We ran r²SCAN+rVV10 on Cu2CrS4 (No. 121) (at 4 GPa) and found that its volume change is -9.069 %.